We ran GW (G₀W₀@r2SCAN) on ZnAlPSe (R3m) and found that its calculated band gap is 3.3 eV.
When orthorhombic BaGe2O5 (barium digermanate) (Cmce) is calculated with HSE06, the calculated band gap is 3.9 eV.
We ran r²SCAN on Zr3Au4Zn4 (Immm) and found that its calculated band gap is 0.0 eV.
We ran HSE06 on C5H4N2O5Pb (P21/c) and found that its calculated band gap is 4.6 eV.
When tetragonal Cs3PoF8 (I-42m) is calculated with HSE06, the calculated band gap is 0.8 eV.
When MgO (phase not stated) is measured, the band gap is 7.8 eV (bulk value, approximate). We ran HSE06 on orthorhombic MgO (magnesia) (Ibam) and found that its calculated band gap is 4.8 eV.
We ran HSE06 on orthorhombic K3CeP2 (Ibam) and found that its calculated band gap is 1.7 eV.
We ran r²SCAN on monoclinic BaPd(PO4)2 (C2/m) and found that its calculated band gap is 1.3 eV.
When orthorhombic RbCa2Cl5 (Immm) is calculated with HSE06, the calculated band gap is 6.2 eV.
We ran GW (G₀W₀@r2SCAN) on In2GaF5 (C2/c) and found that its calculated band gap is 4.2 eV.
Experiment gives Ca2GdSbO6 (monoclinic double perovskite, P21/c) an optical gap of 4.7 eV (powder, diffuse reflectance). We ran HSE06 on monoclinic Ca2GdSbO6 (Pc) and found that its calculated band gap is 5.7 eV.
We ran HSE06 on tetragonal Cu6NbVSe8 (P-42m) and found that its calculated band gap is 1.8 eV.